DFT results

KAuBr₃, (100) film, thickness ≈ 11 Å, indices referred to the ordered cell, I substituted for the outermost Br; MS0; calculated Eg (direct) 0.708 eV